With HSE06 hybrid DFT, we obtain for Ga7PAs4Sb2 [R3m] a theoretical band gap of 0.26 eV.
Calculations on Pb4Sn2SeTe5 [P3m1] with DFT-LDA (remark: doubtful: the gap is so narrow that the bands may be inverted) yield a hole mass (harmonic mean over directions) of 0.058 m_e.